Computed values

| Compound | Symmetry | Functional | Bulk modulus [GPa] | experiment |
|---|---|---|---|---|
| PbNb2O6 | P-31m | PET-OMAD-S (machine-learned potential) | 94 | - |
| rock-salt KCl | Fm-3m | DFT (PBEsol) | 19 | bulk modulus = 18 GPa (NaCl type) |